Computed values

MgCdSe2 (space group P63mc), (10-10) surface, 3.7 Å film
functional: HSE06@PBE
calculated min. direct gap: 3.059 eV

SnTi2ZrS8 (space group P2)
functional: HSE06
remark: doubtful: the cell's symmetry or starting geometry may have kept it from a lower structure
calculated min. direct gap: 0.871 eV

In2TeSe (space group Cm)
functional: HSE06@PBE
calculated min. direct gap: 0.860 eV

BiKS2, (11-20) surface slab, thickness ~10 Å, Rb replacing the outermost K atoms
functional: HSE06@PBE
calculated min. direct gap: 1.865 eV